First-principles data

Cu2SiS3 (Cmc21), (110) surface, 5.4 Å film | EV93 | electron affinity (EA): 3.83 eV
C5 Ta4 Ti1 (Immm, no. 71) | MACE-MPA-0 (machine-learned potential) | ΔE_f: -0.73 eV atom⁻¹
Pd1 Si2 Y3 Zn3 (P-62m, no. 189) | DFT (r2SCAN) | calculated band gap: 0.00 eV
Pt1 Ti4 Zn1 (110) (P4/mmm, no. 123), 8.8 Å film | hybrid DFT (HSE06) | DOS within ~0.2 eV of E_F: 0.562 states/eV per atom
Br6 Mg1 Sc2 (C2/m, no. 12) | rVV10 | V/N: 26.8 Å³ per atom
Ni2 Si2 Sr1 (I4/mmm, no. 139), neutral Si-on-Ni antisite defect, 25-atom cell, from the pure elements | hybrid DFT (HSE06) (remark: doubtful: it includes the strain energy of another functional's geometry) | defect formation energy: 0.31 eV
Co2 Cu3 Hf3 (P31m, no. 157), Ir replacing Co, 1 in 6 | r2SCAN+rVV10 | DOS within ~0.4 eV of E_F: 0.701 states/eV per atom
O8 U3 (Cmmm, no. 65) | DFT (PBEsol) | magnetic moment per atom: 0.18 μ_B/atom
Te (001) (Pm-3m, no. 221), 9.5 Å film | DFT (r2SCAN) | specific surface energy: 0.17 J/m2
Cs3 F1 H2 (P-3m1, no. 164), neutral Cs vacancy defect (next to 6 H), 24-atom cell, from the pure elements | DFT (LDA) (remark: doubtful: it includes the strain energy of another functional's geometry) | defect formation energy: 3.06 eV
Fe5 Hf1 (F-43m, no. 216) | DFT (PBEsol) | bulk modulus: 189 GPa
Hf3 O1 Zr1 (Pm-3m, no. 221), S replacing O, 1 in 8 | DFT (r2SCAN) (remark: doubtful) | substitution energy: 2.90 eV